Compound & Theory & Remark & Result \\
\hline
cubic Mo₃Ga(100) grown on cubic MgAg(100) & r²SCAN+rVV10 & - & work of separation 2.72 J/m²; shortest distance across 2.54 Å; contact potential 0.49 eV \\
P-3m1 MgBr2(0001) on C2/c ZrMo2O8(20-1) & r²SCAN+rVV10 with HSE06 band edges & - & valence offset (film less substrate) 1.56 eV; conduction offset (film less substrate) 2.69 eV \\
In0.25Al0.5625Ga0.1875As/In0.6875Al0.3125As0.0625P0.9375 on GaAs(001) & HSE06 + SOC & - & electron barrier from the first layer into the second -0.043 eV; hole barrier from the first layer into the second 0.307 eV; calculated first layer's gap 1.779 eV; calculated second layer's gap 2.042 eV \\
P-6m2 MoP(10-10) on P42/mnm ZnF2(110) & r²SCAN+rVV10 & this method failed a lab check: work of separation & work of separation 0.45 J/m² \\
hexagonal Cr₂AlC(0001) grown on tetragonal BiOF(001) & r²SCAN+rVV10 & this method failed a lab check: work of separation & work of separation 1.57 J/m² \\
orthorhombic GeS(100) on a rhombohedral InGaZnO₄(112̄0) substrate & r²SCAN+rVV10 with HSE06 band edges & - & valence offset (film less substrate) 2.03 eV; conduction offset (film less substrate) 0.73 eV \\
C2/m CuAl(11-2) on Immm Nb3B4(001) & r²SCAN+rVV10 & - & work of separation 3.71 J/m²; shortest distance across 2.14 Å; contact potential 0.29 eV \\
Ni3Si on BAs(001) & r²SCAN with HSE06 band edges & this method failed its lab check & electron barrier 1.44 eV; hole barrier 0.32 eV \\